Calculated properties

## Ni3Te2Se4 (C2/m)
SOGGA results
remark: doubtful: it includes the strain energy of another functional's geometry
formation energy: -0.30 eV/atom